Relaxed structures from a DFT study of interstitial H in amorphous In-Sn-Zn oxide (In:Sn:Zn = 3:1:2)

They can include metastable forms and reference structures, such as a clean host or a free molecule. Learned potentials proposed many of the starting structures, and made any amorphous part.

A periodic cell (HIn30O85Sn10Zn20, charge +1), relaxed in HSE06:
146
Lattice="12.3148 0 0 0 12.3148 0 0 0 12.3148" pbc="T T T"
O 5.733 6.754 0.006
O 8.316 10.921 0.029
O 11.107 11.55 0.125
In 3.507 3.886 0.164
In 3.007 10.312 0.201
In 7.787 2.547 0.341
O 3.603 8.214 0.318
Zn 11.459 2.722 0.508
Zn 1.86 1.462 0.582
O 2.063 5.275 0.601
O 1.554 11.8 0.56
O 10.165 8.583 0.736
O 6.213 1.287 0.939
In 9.851 5.369 0.887
O 8.184 6.602 0.927
H 8.707 10.594 0.862
Zn 6.445 11.024 0.857
O 11.85 4.622 0.967
Zn 2.176 7.148 1.023
Sn 6.604 5.334 1.104
O 6.719 9.065 1.056
O 9.035 1.028 1.257
O 4.99 4.171 1.514
Sn 11.796 8.047 1.639
In 5.095 8.058 1.848
Zn 8.563 8.273 1.844
O 11.684 1.508 1.988
O 7.968 4.092 2.029
O 2.107 2.758 2.1
In -0.001 11.832 2.078
O 2.955 9.905 2.257
In 1.051 4.611 2.427
O 10.611 6.662 2.533
O 12.003 9.815 2.616
O 1.125 7.566 2.685
O 6.257 11.402 2.814
O 5.831 6.318 2.865
In 6.125 1.214 3.004
Sn 9.941 1.329 3.013
O 8.779 9.775 2.955
In 4.301 10.921 3.378
In 4.514 4.663 3.478
O 2.663 5.427 3.552
O 1.394 12.076 3.638
In 2.33 1.642 3.817
O 10.162 3.125 3.77
O 5.179 8.916 3.82
O 4.218 0.651 3.856
In 1.575 9.43 3.873
O 10.848 12.133 3.909
O 8.069 1.4 3.985
O 5.878 3.081 3.969
In 8.15 3.785 4.088
In 10.389 10.115 4.244
O 0.124 4.902 4.333
In 7.133 9.936 4.254
In 10.822 6.244 4.582
Zn 6.061 6.898 4.907
O 3.125 10.594 5.069
O 3.369 3.013 5.23
O 9.115 5.291 5.23
O 7.526 8.035 5.169
O 0.728 1.933 5.253
Zn 11.424 3.175 5.343
In 1.778 6.161 5.272
O 2.524 8.096 5.34
O 10.41 8.184 5.261
O 0.07 10.056 5.29
O 5.123 5.22 5.49
In 0.447 12.13 5.603
O 8.74 10.463 5.653
O 5.677 10.718 5.835
Zn 8.196 1.59 5.943
Zn 4.028 12.252 5.935
Sn 5.319 3.168 5.998
O 7.326 3.392 6.098
Sn 4.128 9.206 6.087
O 0.004 6.684 6.377
O 9.842 2.595 6.538
Sn 8.882 8.604 6.544
In 1.898 3.103 6.669
O 5.11 7.614 6.73
Zn 12.119 8.63 6.663
O 5.113 1.29 6.787
O 2.191 0.073 6.887
O 0.013 3.754 7.124
In 8.811 4.566 7.173
O 2.334 5.296 7.236
Zn 7.031 11.249 7.167
O 11.274 12.019 7.209
Zn 4.36 5.74 7.343
O 8.054 0.604 7.598
O 8.46 6.955 7.802
O 4.835 3.739 7.89
O 10.435 9.079 7.919
O 7.559 9.459 7.852
O 3.8 9.981 7.934
In 10.059 1.162 8.024
Sn 0.055 5.489 8.069
O 0.853 9.755 8.112
O 10.389 5.21 8.435
In 6.51 7.752 8.354
Sn 2.239 11.203 8.528
In 4.194 1.767 8.672
O 2.306 2.649 8.661
Sn 11.434 10.702 8.733
O 8.01 3.95 9.017
O 5.526 6.101 9.018
O 12.097 7.154 9.148
Zn 7.181 0.95 9.387
In 9.981 7.176 9.4
O 6.654 11.392 9.381
O 0.603 12.196 9.424
O 3.686 12.247 9.44
O 10.824 2.29 9.536
Zn 2.587 4.939 9.48
Zn 8.21 10.236 9.567
In 0.569 2.322 9.705
In 6.05 4.162 9.802
O 9.805 11.53 9.774
O 0.677 4.565 9.891
O 2.581 6.928 9.855
In 4.852 10.51 9.894
O 5.701 2.008 10.081
In 1.16 8.405 10.115
In 9.723 3.983 10.194
O 5.731 8.609 10.19
O 8.755 8.572 10.503
O 11.89 9.786 10.476
O 2.571 10.004 10.455
O 4.098 4.711 10.67
In 4.388 6.986 10.774
O 8.356 1.395 10.893
O 10.358 5.843 11.106
Zn 0.373 11.898 11.313
Zn 10.321 9.492 11.476
Zn 0.164 5.614 11.584
O 0.365 1.767 11.652
O 6.965 4.234 11.739
Zn 7.182 8.104 11.703
Sn 9.524 0.126 11.76
Zn 4.957 0.999 11.756
O 3.338 1.983 11.828
O 4.847 11.27 12.005
O 9.718 3.425 12.219
O 0.506 7.56 12.223

A periodic cell (HIn30O85Sn10Zn20, charge +1), relaxed in r2SCAN:
146
Lattice="12.3148 0 0 0 12.3148 0 0 0 12.3148" pbc="T T T"
O 5.735 6.832 0.022
H 5.478 10.65 0.067
O 11.131 11.659 0.117
In 3.506 3.81 0.163
In 2.911 10.214 0.169
O 3.529 8.152 0.26
In 7.775 2.57 0.351
Zn 11.51 2.74 0.473
O 1.544 11.758 0.542
Zn 1.911 1.398 0.551
O 2.024 5.191 0.565
O 10.199 8.482 0.696
In 9.803 5.335 0.906
O 6.381 9.372 0.851
O 6.136 1.464 0.962
O 11.815 4.652 1.009
O 8.163 6.675 0.972
Zn 2.196 7.034 1.035
Sn 6.583 5.39 1.111
O 8.914 0.88 1.295
Zn 7.67 10.721 1.443
O 4.975 4.223 1.506
Sn 11.852 8.041 1.591
In 5.042 8.132 1.846
O 11.673 1.567 1.987
O 7.996 4.153 2.025
In 12.268 11.863 2.036
O 2.151 2.716 2.056
Zn 8.886 8.025 2.101
O 3.089 9.835 2.231
In 1.047 4.538 2.43
O 10.531 6.742 2.579
O 11.988 9.824 2.582
O 1.154 7.58 2.669
O 5.812 6.38 2.876
O 8.703 9.733 2.889
O 6.455 11.434 2.916
In 6.17 1.242 3
Sn 9.924 1.368 2.991
In 4.423 10.938 3.31
In 4.507 4.683 3.483
O 2.653 5.462 3.491
O 1.391 12.03 3.589
O 4.263 0.65 3.801
In 2.356 1.6 3.79
O 10.169 3.172 3.762
In 1.608 9.503 3.841
O 5.209 8.94 3.884
O 10.837 12.14 3.87
O 8.088 1.449 4.003
O 5.907 3.123 3.966
In 8.143 3.82 4.103
In 10.416 10.111 4.226
O 0.14 4.883 4.34
In 7.134 9.953 4.401
In 10.848 6.233 4.619
Zn 6.078 6.895 4.935
O 3.185 10.635 5.007
O 0.722 1.948 5.188
O 3.378 3.025 5.172
O 9.108 5.321 5.245
O 7.559 8.019 5.184
O 10.415 8.193 5.227
In 1.79 6.173 5.251
O 2.516 8.125 5.313
O 0.089 10.057 5.273
Zn 11.402 3.163 5.361
O 5.106 5.245 5.5
O 8.816 10.456 5.634
In 0.397 12.156 5.568
O 5.695 10.738 5.908
Zn 4.024 12.244 5.929
Zn 8.202 1.606 5.952
Sn 5.319 3.183 6.005
Sn 4.142 9.204 6.041
O 7.326 3.41 6.122
O 12.313 6.684 6.375
O 9.85 2.58 6.551
In 1.906 3.102 6.634
Sn 8.912 8.604 6.581
Zn 12.142 8.634 6.645
O 5.127 7.627 6.746
O 2.16 0.111 6.841
O 5.077 1.293 6.782
O 0.009 3.724 7.131
In 8.793 4.598 7.197
O 2.341 5.292 7.195
O 11.262 12 7.164
Zn 6.961 11.282 7.294
Zn 4.35 5.769 7.371
O 8.002 0.634 7.587
O 8.458 6.923 7.798
O 4.83 3.752 7.901
O 10.46 9.026 7.901
O 7.609 9.499 7.906
O 3.738 10.003 7.877
In 10.034 1.119 8.056
Sn 0.048 5.475 8.078
O 0.809 9.744 8.115
In 6.543 7.777 8.396
O 10.382 5.185 8.467
Sn 2.174 11.226 8.48
In 4.186 1.776 8.696
O 2.313 2.693 8.653
Sn 11.371 10.685 8.725
O 7.99 3.901 9.017
O 5.529 6.114 9.027
O 12.067 7.13 9.169
Zn 7.18 1.018 9.367
O 6.573 11.457 9.351
O 0.564 12.216 9.405
O 3.622 12.252 9.432
Zn 2.584 4.922 9.49
In 9.959 7.16 9.459
O 10.816 2.265 9.573
O 9.784 11.672 9.631
In 0.563 2.315 9.676
In 6.049 4.183 9.817
O 2.562 6.918 9.791
Zn 8.1 10.297 9.77
In 4.776 10.492 9.779
O 0.672 4.553 9.903
O 5.696 2.021 10.11
In 1.1 8.394 10.123
In 9.693 3.936 10.219
O 5.663 8.643 10.166
O 2.495 10.003 10.42
O 8.647 8.489 10.483
O 11.739 9.765 10.495
O 4.095 4.711 10.69
In 4.361 6.996 10.768
O 8.341 1.483 10.87
O 10.342 5.791 11.144
Zn 0.365 11.898 11.282
Zn 0.154 5.581 11.583
Zn 10.122 9.607 11.56
Sn 9.5 0.147 11.696
O 0.427 1.795 11.655
O 7.019 4.308 11.738
Zn 5.04 0.976 11.771
O 3.378 1.903 11.783
Zn 7.164 8.192 11.78
O 8.444 10.807 11.934
O 4.771 11.21 11.944
O 0.557 7.522 12.188
O 9.731 3.361 12.268

A periodic cell (HIn30O85Sn10Zn20, charge +1), relaxed in HSE06:
146
Lattice="12.3148 0 0 0 12.3148 0 0 0 12.3148" pbc="T T T"
O 5.761 6.821 0.005
In 3.522 3.857 0.134
H 5.469 10.654 0.062
O 11.132 11.675 0.102
In 2.904 10.24 0.185
In 7.782 2.566 0.35
O 3.565 8.178 0.297
Zn 11.502 2.746 0.487
Zn 1.907 1.442 0.585
O 2.042 5.2 0.593
O 1.543 11.796 0.561
O 10.218 8.456 0.701
O 6.388 9.376 0.816
In 9.825 5.343 0.879
O 6.15 1.464 0.972
O 11.827 4.66 1.005
O 8.18 6.635 0.982
Zn 2.205 7.057 1.023
Sn 6.595 5.372 1.101
O 8.915 0.887 1.28
O 4.965 4.249 1.497
Zn 7.666 10.701 1.456
Sn 11.864 8.039 1.604
In 5.098 8.118 1.818
O 11.643 1.541 1.972
O 7.978 4.125 2.029
O 2.107 2.717 2.113
Zn 8.908 7.998 2.104
In 12.27 11.858 2.051
O 3.029 9.906 2.238
In 1.059 4.558 2.439
O 10.554 6.736 2.581
O 11.984 9.819 2.58
O 1.165 7.593 2.668
O 5.829 6.369 2.857
O 8.689 9.703 2.894
O 6.445 11.429 2.93
In 6.15 1.231 3.003
Sn 9.905 1.344 2.98
In 4.423 10.914 3.313
In 4.519 4.691 3.474
O 2.661 5.437 3.538
O 1.359 12.051 3.625
O 4.247 0.627 3.803
In 2.345 1.597 3.822
O 10.163 3.125 3.774
O 5.229 8.932 3.816
In 1.607 9.498 3.845
O 10.798 12.111 3.828
O 8.072 1.446 3.993
O 5.877 3.107 3.964
In 8.15 3.796 4.094
In 10.407 10.1 4.219
O 0.138 4.914 4.327
In 7.125 9.935 4.401
In 10.843 6.233 4.62
Zn 6.062 6.914 4.91
O 3.192 10.606 5
O 0.727 1.93 5.239
O 3.372 3.002 5.205
O 9.13 5.283 5.243
O 7.551 8.021 5.203
O 10.402 8.185 5.221
In 1.784 6.179 5.264
O 2.515 8.122 5.325
O 0.084 10.053 5.263
Zn 11.398 3.136 5.365
O 5.12 5.234 5.486
O 8.808 10.442 5.617
In 0.421 12.134 5.604
O 5.676 10.703 5.914
Zn 4.025 12.237 5.923
Zn 8.201 1.6 5.954
Sn 5.315 3.176 5.993
O 7.321 3.404 6.099
Sn 4.11 9.208 6.085
O 0.004 6.693 6.38
O 9.844 2.568 6.574
In 1.902 3.13 6.641
Sn 8.914 8.61 6.577
O 5.122 7.638 6.732
Zn 12.134 8.645 6.651
O 5.081 1.293 6.776
O 2.173 0.043 6.85
O 0.014 3.767 7.107
In 8.803 4.564 7.186
O 2.354 5.306 7.214
O 11.275 11.997 7.185
Zn 4.379 5.758 7.344
Zn 6.955 11.271 7.295
O 8.011 0.623 7.593
O 8.467 6.944 7.795
O 4.837 3.743 7.886
O 10.463 9.047 7.883
O 7.612 9.493 7.899
O 3.723 9.983 7.912
In 10.037 1.102 8.064
Sn 0.022 5.49 8.069
O 0.812 9.748 8.135
In 6.547 7.774 8.369
O 10.371 5.193 8.454
Sn 2.171 11.219 8.514
O 2.294 2.627 8.62
In 4.185 1.768 8.673
Sn 11.38 10.684 8.742
O 7.991 3.93 9.018
O 5.537 6.12 9.014
O 12.064 7.13 9.17
Zn 7.176 0.999 9.38
In 9.959 7.166 9.445
O 6.571 11.441 9.352
O 0.562 12.198 9.418
O 3.633 12.246 9.424
O 10.829 2.293 9.537
Zn 2.583 5.013 9.466
O 9.793 11.672 9.636
In 0.564 2.355 9.674
Zn 8.117 10.291 9.749
In 6.045 4.184 9.802
O 2.571 6.973 9.839
In 4.777 10.493 9.791
O 0.689 4.575 9.874
O 5.683 2.025 10.088
In 1.084 8.413 10.13
O 5.667 8.643 10.139
In 9.693 3.94 10.206
O 2.486 10.013 10.45
O 8.661 8.484 10.472
O 11.71 9.725 10.478
O 4.091 4.738 10.663
In 4.383 7.018 10.766
O 8.351 1.468 10.878
O 10.347 5.786 11.122
Zn 0.372 11.995 11.305
O 0.438 1.833 11.643
Zn 0.15 5.598 11.576
Zn 10.123 9.595 11.576
Sn 9.489 0.128 11.704
O 6.99 4.281 11.737
Zn 7.165 8.201 11.746
Zn 5.035 1.004 11.784
O 3.384 1.942 11.83
O 8.456 10.793 11.942
O 4.764 11.213 11.944
O 0.559 7.53 12.201
O 9.725 3.381 12.252

A periodic cell (HIn30O85Sn10Zn20, charge +1), relaxed in r2SCAN:
146
Lattice="12.3148 0 0 0 12.3148 0 0 0 12.3148" pbc="T T T"
O 5.906 6.725 0.037
O 11.152 11.593 0.121
In 3.495 3.874 0.177
In 3.007 10.337 0.197
In 7.803 2.494 0.314
O 3.712 8.214 0.343
Zn 11.44 2.735 0.438
Zn 1.814 1.501 0.61
O 1.554 11.852 0.585
O 2.166 5.368 0.685
O 10.148 8.198 0.712
H 6.208 0.339 0.773
O 11.98 4.609 0.813
In 10.047 5.529 0.785
O 6.018 1.286 0.894
O 6.933 8.955 1.097
Sn 6.617 5.216 1.199
Zn 2.311 7.23 1.211
O 8.865 0.802 1.282
Zn 7.718 10.743 1.442
O 4.93 4.133 1.56
O 8.304 6.226 1.633
Sn 11.883 8.076 1.656
In 5.226 8.041 1.844
O 11.607 1.552 1.945
Zn 8.588 8.096 1.955
O 2.084 2.785 2.107
O 7.604 3.625 2.112
In 12.273 11.875 2.059
O 2.972 9.961 2.239
In 0.98 4.623 2.47
O 10.995 6.505 2.558
O 11.901 9.861 2.58
O 1.23 7.739 2.762
O 6.448 11.491 2.812
O 5.78 6.276 2.934
O 8.767 9.784 2.902
Sn 9.879 1.348 2.986
In 6.164 1.314 3.057
In 4.423 10.946 3.259
In 4.421 4.657 3.516
O 2.608 5.53 3.528
O 1.363 12.051 3.648
O 10.154 3.16 3.736
O 5.257 8.995 3.75
O 4.245 0.66 3.783
In 2.327 1.621 3.81
In 1.628 9.569 3.897
O 10.83 12.169 3.898
O 8.069 1.406 4.044
O 5.806 3.111 4.042
In 8.159 3.832 4.095
In 10.412 10.132 4.242
O 0.162 4.803 4.441
In 7.144 9.97 4.351
In 10.878 6.22 4.626
Zn 6.093 6.856 4.944
O 3.231 10.647 5.014
O 7.536 8.026 5.141
O 0.703 1.942 5.236
O 3.339 3.054 5.191
O 9.118 5.325 5.227
O 10.405 8.182 5.2
In 1.81 6.228 5.307
O 0.082 10.068 5.298
Zn 11.391 3.159 5.362
O 2.535 8.174 5.415
O 5.063 5.261 5.535
O 8.792 10.46 5.643
In 0.388 12.165 5.629
O 5.715 10.73 5.886
Zn 4.008 12.268 5.899
Zn 8.194 1.624 5.973
Sn 5.308 3.211 6.028
O 7.325 3.44 6.109
Sn 4.151 9.251 6.129
O 0.004 6.693 6.386
O 9.853 2.591 6.55
Sn 8.891 8.59 6.541
In 1.87 3.141 6.635
Zn 12.145 8.641 6.664
O 5.079 1.3 6.751
O 5.147 7.652 6.757
O 2.177 0.075 6.891
O 12.313 3.708 7.226
In 8.789 4.611 7.192
O 11.249 11.991 7.2
O 2.34 5.331 7.27
Zn 6.986 11.276 7.27
Zn 4.37 5.805 7.382
O 8.004 0.646 7.602
O 8.433 6.912 7.755
O 4.811 3.765 7.916
O 10.447 9.016 7.876
O 7.605 9.483 7.888
O 3.786 10.021 7.972
In 10.037 1.134 8.069
Sn 0.049 5.489 8.109
O 0.816 9.731 8.152
O 10.38 5.208 8.441
In 6.546 7.78 8.414
In 4.158 1.772 8.619
O 2.3 2.702 8.644
Sn 2.189 11.208 8.555
Sn 11.376 10.663 8.759
O 7.962 3.882 9.004
O 5.519 6.126 9.051
O 12.088 7.139 9.18
O 6.59 11.448 9.325
Zn 7.156 1.014 9.375
Zn 2.642 4.922 9.418
In 9.964 7.21 9.385
O 0.544 12.171 9.436
O 3.62 12.297 9.49
O 10.787 2.306 9.585
O 9.783 11.671 9.63
In 0.54 2.38 9.675
Zn 8.14 10.317 9.714
In 6.036 4.168 9.825
O 0.722 4.582 9.944
In 4.821 10.528 9.921
O 2.526 6.889 9.988
O 5.644 2.005 10.077
In 9.652 3.984 10.225
In 1.081 8.412 10.192
O 5.667 8.623 10.222
O 8.63 8.511 10.424
O 11.625 9.646 10.492
O 2.46 10.023 10.474
O 4.102 4.721 10.694
O 8.35 1.42 10.881
In 4.385 6.961 10.862
O 10.046 5.882 11.044
Zn 0.394 11.989 11.326
Zn 4.665 0.873 11.479
O 0.355 1.777 11.628
Zn 7.112 8.236 11.626
Zn 10.073 9.465 11.637
Sn 9.537 0.076 11.673
O 3.208 2.028 11.746
Zn 0.645 5.604 11.652
O 6.946 4.191 11.77
O 8.461 10.756 11.94
O 4.765 11.306 11.936
O 9.699 3.461 12.312
O 0.638 7.592 12.283

A periodic cell (HIn30O85Sn10Zn20, charge +1), relaxed in HSE06:
146
Lattice="12.3148 0 0 0 12.3148 0 0 0 12.3148" pbc="T T T"
O 5.897 6.718 0.01
In 3.527 3.908 0.138
O 11.139 11.622 0.115
In 2.998 10.359 0.209
In 7.813 2.509 0.329
O 3.723 8.23 0.358
Zn 11.438 2.75 0.469
Zn 1.82 1.523 0.633
O 1.544 11.872 0.6
O 2.162 5.345 0.684
O 10.175 8.222 0.697
H 6.209 0.36 0.787
In 10.047 5.536 0.77
O 6.03 1.301 0.927
O 11.969 4.632 0.864
O 6.95 8.936 1.074
Sn 6.618 5.221 1.176
Zn 2.302 7.228 1.17
O 8.859 0.822 1.276
O 4.924 4.172 1.543
O 8.293 6.247 1.527
Zn 7.705 10.717 1.454
Sn 11.883 8.071 1.659
In 5.254 8.033 1.813
O 11.583 1.529 1.942
Zn 8.623 8.094 1.936
O 7.621 3.672 2.114
In 12.274 11.87 2.077
O 2.061 2.764 2.162
O 2.941 9.995 2.244
In 1.018 4.609 2.48
O 10.908 6.572 2.57
O 11.911 9.85 2.578
O 1.228 7.72 2.745
O 6.43 11.469 2.826
O 5.796 6.28 2.909
O 8.756 9.765 2.917
Sn 9.864 1.321 2.981
In 6.142 1.274 3.082
In 4.417 10.909 3.278
In 4.45 4.668 3.503
O 2.624 5.492 3.569
O 5.279 8.977 3.703
O 1.341 12.065 3.677
O 4.231 0.619 3.81
In 2.324 1.609 3.848
O 10.146 3.109 3.753
In 1.622 9.541 3.895
O 10.798 12.135 3.858
O 8.055 1.399 4.037
O 5.772 3.08 4.027
In 8.171 3.805 4.092
In 10.406 10.117 4.239
O 0.149 4.837 4.41
In 7.137 9.946 4.36
In 10.868 6.231 4.622
Zn 6.077 6.88 4.915
O 3.224 10.602 5.013
O 3.333 3.025 5.228
O 9.141 5.289 5.226
O 7.533 8.027 5.172
O 10.398 8.181 5.218
O 0.709 1.922 5.284
In 1.801 6.217 5.313
O 0.081 10.06 5.287
Zn 11.394 3.143 5.361
O 2.53 8.152 5.419
O 5.087 5.246 5.513
O 8.785 10.449 5.633
In 0.425 12.137 5.663
O 5.688 10.702 5.896
Zn 4.02 12.244 5.903
Zn 8.196 1.618 5.979
Sn 5.302 3.197 6.012
O 7.318 3.432 6.082
Sn 4.11 9.243 6.173
O 0.009 6.696 6.386
O 9.847 2.586 6.57
Sn 8.896 8.602 6.551
In 1.868 3.153 6.65
O 5.137 7.657 6.745
Zn 12.136 8.648 6.674
O 5.086 1.298 6.751
O 2.198 0.01 6.902
O 0.004 3.758 7.188
In 8.8 4.582 7.181
O 11.269 11.996 7.218
O 2.354 5.336 7.275
Zn 6.974 11.27 7.274
Zn 4.396 5.788 7.353
O 8.018 0.637 7.61
O 8.445 6.935 7.76
O 4.819 3.756 7.896
O 10.448 9.044 7.878
O 7.602 9.482 7.885
O 3.771 9.999 8.007
In 10.045 1.126 8.073
Sn 0.026 5.504 8.098
O 0.819 9.741 8.165
O 10.371 5.217 8.429
In 6.547 7.778 8.386
In 4.156 1.769 8.601
O 2.277 2.637 8.621
Sn 2.191 11.202 8.591
Sn 11.388 10.672 8.771
O 7.968 3.916 9.006
O 5.531 6.13 9.034
O 12.086 7.149 9.166
O 6.59 11.439 9.33
Zn 7.159 1.001 9.389
Zn 2.631 5.016 9.404
In 9.966 7.209 9.382
O 0.55 12.162 9.451
O 3.638 12.293 9.482
O 10.804 2.333 9.552
O 9.795 11.675 9.642
In 0.546 2.41 9.691
Zn 8.154 10.313 9.698
In 6.034 4.17 9.808
O 0.734 4.604 9.921
In 4.828 10.531 9.934
O 2.543 6.946 9.999
O 5.634 2.011 10.052
In 9.659 3.988 10.214
In 1.069 8.424 10.196
O 5.679 8.627 10.199
O 8.652 8.51 10.418
O 11.632 9.65 10.486
O 2.448 10.031 10.498
O 4.099 4.748 10.661
In 4.402 6.989 10.842
O 8.354 1.423 10.898
O 10.101 5.871 11.031
Zn 0.385 12.037 11.344
Zn 4.665 0.885 11.471
O 0.368 1.824 11.634
Zn 7.127 8.223 11.607
Zn 10.079 9.483 11.629
Sn 9.515 0.071 11.686
Zn 0.613 5.594 11.668
O 3.229 2.049 11.793
O 6.919 4.17 11.767
O 8.456 10.758 11.947
O 4.749 11.313 11.931
O 9.7 3.476 12.295
O 0.628 7.584 12.284

A periodic cell (HIn30O85Sn10Zn20, charge -1), relaxed in r2SCAN:
146
Lattice="12.3148 0 0 0 12.3148 0 0 0 12.3148" pbc="T T T"
O 9.77 3.514 0.063
In 3.399 3.721 0.171
In 2.973 10.383 0.164
In 7.846 2.478 0.337
O 3.735 8.285 0.308
O 1.303 11.77 0.427
Zn 11.535 2.904 0.532
O 10.213 8.114 0.538
Zn 1.715 1.405 0.64
O 2.229 5.375 0.626
In 9.962 5.625 0.72
Zn 6.87 11.162 0.732
O 6.336 1.074 0.855
O 11.955 4.889 0.888
O 6.918 9.131 0.966
O 10.637 10.943 0.975
Sn 6.608 5.239 1.114
Zn 2.337 7.267 1.083
O 9.037 0.937 1.246
O 8.194 6.432 1.38
O 4.926 4.161 1.466
Sn 11.867 8.011 1.636
H 9.955 10.65 1.624
O 11.744 1.458 1.841
In 5.296 8.067 1.764
Zn 8.628 8.257 1.81
O 2.066 2.879 2.114
O 7.696 3.784 2.069
In 0.005 11.727 2.146
O 2.823 10.003 2.208
In 1.077 4.8 2.465
O 10.716 6.691 2.626
O 1.218 7.445 2.677
O 12.093 9.665 2.764
O 6.359 11.392 2.753
In 6.185 1.207 2.932
Sn 10.008 1.322 2.937
O 5.804 6.29 2.872
O 8.943 9.758 2.91
In 4.341 10.907 3.249
In 4.525 4.622 3.463
O 1.427 12.122 3.633
O 10.247 3.13 3.703
O 2.707 5.434 3.656
O 5.238 8.972 3.672
O 4.238 0.628 3.777
In 2.361 1.699 3.781
O 8.136 1.373 3.945
In 1.631 9.355 3.924
O 10.912 12.135 3.915
O 5.823 3 3.962
In 8.209 3.751 4.05
In 7.201 9.981 4.182
In 10.468 10.088 4.324
O 0.151 4.922 4.4
In 10.833 6.248 4.639
Zn 6.145 6.842 4.877
O 3.174 10.573 4.999
O 7.537 8.07 5.093
O 0.753 1.976 5.243
O 3.392 2.994 5.242
O 9.101 5.282 5.21
Zn 11.453 3.19 5.345
O 10.418 8.17 5.342
In 1.823 6.131 5.389
O 2.579 8.078 5.389
O 0.138 10.043 5.359
O 5.221 5.189 5.487
O 8.774 10.485 5.617
In 0.461 12.17 5.581
O 5.695 10.704 5.813
Zn 4.005 12.239 5.846
Zn 8.257 1.522 5.872
Sn 5.358 3.108 5.98
O 7.366 3.332 6.027
Sn 4.169 9.23 6.112
O 9.887 2.566 6.493
O 0.068 6.706 6.488
Sn 8.821 8.642 6.562
In 1.922 3.105 6.691
O 5.16 7.616 6.71
Zn 12.096 8.623 6.707
O 5.108 1.215 6.752
O 2.211 0.066 6.881
O 0.052 3.828 7.112
In 8.792 4.501 7.148
O 11.334 12.036 7.131
Zn 6.917 11.329 7.23
O 2.51 5.263 7.254
Zn 4.474 5.714 7.311
O 7.982 0.674 7.544
O 8.365 6.953 7.745
O 4.902 3.683 7.882
O 10.41 9.031 7.901
O 7.527 9.529 7.885
O 3.756 9.999 7.947
In 10.042 1.126 8.03
Sn 12.256 5.509 8.172
O 0.781 9.745 8.218
O 10.302 5.214 8.402
In 6.492 7.793 8.398
In 4.23 1.709 8.641
Sn 2.173 11.232 8.565
O 2.35 2.659 8.687
Sn 11.322 10.698 8.68
O 7.917 3.832 8.936
O 5.491 6.102 9.049
Zn 2.641 4.92 9.347
O 11.963 7.176 9.287
O 6.521 11.534 9.268
O 9.715 11.68 9.345
Zn 7.26 1.049 9.419
In 9.828 7.181 9.396
O 10.863 2.381 9.462
O 0.575 12.288 9.455
O 3.61 12.266 9.507
In 0.581 2.299 9.729
Zn 8.127 10.461 9.708
In 6.016 4.137 9.824
O 0.72 4.627 9.864
In 4.814 10.536 9.895
O 2.473 6.896 9.984
O 5.668 1.983 10.125
In 1.027 8.447 10.205
O 5.618 8.617 10.18
In 9.54 3.844 10.26
O 8.618 8.605 10.425
O 2.463 10.022 10.459
O 11.646 9.938 10.594
O 4.043 4.633 10.685
O 8.508 1.591 10.807
In 4.337 6.936 10.826
O 9.789 5.812 10.963
Zn 0.036 11.755 11.273
Zn 0.707 5.555 11.621
Zn 7.101 8.216 11.571
Sn 9.831 0.241 11.691
Zn 5.019 0.875 11.723
O 0.733 2.518 11.738
O 7.006 4.19 11.72
Zn 9.958 9.605 11.684
O 8.406 11.054 11.718
O 4.888 11.183 11.993
O 3.416 1.732 12.162
O 0.674 7.657 12.247
O 5.865 6.751 12.277
